DFT results

When ZnMg2Tl3F9 [#164] is calculated with r2SCAN, the nearest neighbours (Mg–F) is 2.03 Å, the nearest neighbours (Zn–F) is 2.07 Å and the nearest neighbours (Tl–F) is 2.88 Å.